DFT results

PtAu2Zn3 (P4/mmm) / SG4 / formation energy from the elements -0.32 eV per atom
Na6AgAuO2 (P-6m2) / SevenNet-0 (machine-learned potential) / formation energy from the elements -0.67 eV per atom
Ti4NiZn (No. 123) / LAK / formation energy from the elements -0.21 eV per atom
Pd6Au2Zn3Cd (I4mm) / AM05 (remark: doubtful: it includes the strain energy of another functional's geometry) / formation energy from the elements -0.40 eV per atom
TiHfSi2 (No. 26) / HSE (remark: doubtful: it includes the strain energy of another functional's geometry) / formation energy from the elements -0.83 eV per atom
Ge4SeTe3 (No. 65) / r²SCAN / formation energy from the elements -0.02 eV per atom
Ti2RhCuAl2 (No. 187) / MACE-MPA-0 (machine-learned potential) / formation energy from the elements -0.55 eV per atom
Ba3Ta2O8 (No. 166) / SevenNet-0 (machine-learned potential) / formation energy from the elements -3.01 eV per atom
ZrHfNiSi3 (No. 38) / r²SCAN / formation energy from the elements -0.49 eV per atom
ZrAuZn2 (No. 216) / r²SCAN / formation energy from the elements -0.37 eV per atom
Hg3S2Se (No. 186) / HSE (remark: doubtful: it includes the strain energy of another functional's geometry) / formation energy from the elements -0.26 eV per atom
NaInSnF6 (No. 149) / HSE / formation energy from the elements -2.52 eV per atom
Ba2ScZrO6 (No. 225) / r²SCAN / formation energy from the elements -3.32 eV per atom
Pb3SnSe2Te2 (No. 160) / PET-MAD-S 1.6 (machine-learned potential) / formation energy from the elements -0.53 eV per atom
LaAu2Si2 (No. 139) / SOGGA / formation energy from the elements -0.66 eV per atom
matlockite-type PbFI / r²SCAN / formation energy from the elements -1.75 eV per atom